First-principles data

We ran LAK on r²SCAN geometries on a Ga atom (bonded to 4 O; 3.88 Å from the defect) at an O vacancy (charge 0; the missing O was bonded to 3 Ga; nearest metals Ga at 1.5 Å, Ga at 1.5 Å, Ga at 3.4 Å, Ga at 3.7 Å and Ga at 3.7 Å) in amorphous InGaO_x (In/Ga = 1/5) (remark: such values missed their lab check; a learned potential made the glass; includes a lasting rearrangement of the glass) and found that its ⁷¹Ga NMR quadrupolar coupling parameter C_Q is -20.3 MHz. We ran HSE06 on r²SCAN geometries on a Ga atom (bonded to 5 O; 3.91 Å from the defect) at an O vacancy (charge 0; the missing O was bonded to 4 Ga; nearest metals Ga at 2.0 Å, Ga at 2.1 Å, Ga at 2.3 Å, Ga at 2.3 Å and Ga at 3.1 Å) in amorphous Ga2O3 (remark: such values missed their lab check; a learned potential made the glass) and found that its ⁷¹Ga NMR quadrupolar coupling parameter C_Q is -24.0 MHz. We ran LAK on r²SCAN geometries on a Ga atom (bonded to 4 O; 3.88 Å from the defect) at interstitial H (charge +1; as a hydroxyl; nearest metals Ga at 2.3 Å, Zn at 2.4 Å, Zn at 2.8 Å, Ga at 3.0 Å and Ga at 3.3 Å) in amorphous GaZnO_x (Ga/Zn = 5/1) (remark: such values missed their lab check; a learned potential made the glass) and found that its ⁷¹Ga NMR quadrupolar coupling parameter C_Q is -25.4 MHz. When a Ga atom (bonded to 4 O; 3.72 Å from the defect) at an O vacancy (charge +2; the missing O was bonded to 1 In and 2 Ga; nearest metals Ga at 2.0 Å, Ga at 2.3 Å, In at 2.5 Å, Ga at 2.9 Å and Ga at 3.1 Å) in amorphous InGaO_x (In/Ga = 1/2) is calculated with r2SCAN (remark: such values missed their lab check; a learned potential made the glass), the ⁷¹Ga NMR quadrupolar coupling parameter C_Q is -29.0 MHz and the electric field gradient asymmetry parameter is 0.67.